Calculated properties

Task: estimate the r2SCAN meta-GGA result for orthorhombic KEuPO4 in Pnma.
Answer: magnetization 0.83 T

Q: What does r2SCAN meta-GGA give for orthorhombic Y2UO6 in Immm?
A: The formation energy from the elements is -3.74 eV per atom.

Q: What does r2SCAN meta-GGA give for rhombohedral Cu4Zn3 in R-3?
A: The NN Cu–Cu separation is 2.51 angstrom and the Cu–Zn nearest-neighbor distance is 2.51 angstrom.

Q: What does r2SCAN meta-GGA give for rhombohedral Rb2PdTe3O12 in R-3m?
A: The electron band mass is 1.40 m0.

Q: What does r2SCAN+rVV10 give for BiIn2Se4 in P4/nnc?
A: The elastic constant C11 is 44.7 GPa, the elastic constant C12 is 2.9 GPa, the elastic constant C13 is 9.2 GPa, the elastic constant C33 is 74.6 GPa, the elastic constant C44 is 11.4 GPa and the elastic constant C66 is 11.9 GPa.

Task: estimate the r2SCAN meta-GGA result for tetragonal LiYF4.
Answer: K/μ 2.59, longitudinal acoustic velocity 5.75 km/s, sound velocity v_T (shear mode) 2.90 km/s, mean sound velocity v_m 3.26 km/s, Debye temp. 425 K and glass limit of κ_lat 1.2 W/(m K)

Q: What does r2SCAN meta-GGA give for tetragonal ordered Ba2.5Ca0.5Mg2 in P4/mmm?
A: The bulk modulus B_0 is 15 GPa.

Task: estimate the r2SCAN+rVV10 result for Y5RhTe4 in I4/mmm.
Answer: elastic constant C11 104 GPa, elastic constant C12 62.6 GPa, elastic constant C13 33.7 GPa, elastic constant C33 116 GPa, elastic constant C44 29.0 GPa and elastic constant C66 75.4 GPa

Q: What does r2SCAN meta-GGA give for orthorhombic Sr4InGe3 in Pmm2?
A: The unscreened intraband plasma energy is 2.26 eV, the minimum unscreened plasma energy over polarizations is 0.58 eV, the lowest plasmon energy is 11.53 eV, the solar absorptance of an opaque sample is 59 %, the T_vis of a 10 nm film is 29 % and the bandwidth of hyperbolic dispersion is 0.60 eV.

Q: What does r2SCAN+rVV10 shifted to the HSE06 gap give for Ag2Ge3Br8 in C2/m?
A: The photon energy at which the direct absorption coefficient reaches 1 μm⁻¹ is 3.00 eV, the computed absorption onset energy minus bandgap is 0.23 eV, the photon energy at which the direct absorption coefficient reaches 10 μm⁻¹ is 3.25 eV, the direct contribution to the absorption coefficient at 589 nm is 0.00 per μm and the ideal solar cell efficiency for a 0.5 μm thick absorber with direct absorption only is 4.1 %.

Task: estimate the r2SCAN meta-GGA result for SrNiAs in P63/mmc.
Answer: ⟨q_Bader⟩(Sr) 1.39 e, ⟨q_Bader⟩(Ni) -0.30 e and ⟨q_Bader⟩(As) -1.09 e

Task: estimate the r2SCAN+rVV10 result for orthorhombic SbTe3 in Pmmm.
Answer: ε_2 at 3 eV excluding the intraband (Drude) term 2.7 and ε_2 at 5 eV excluding the intraband (Drude) term 0.78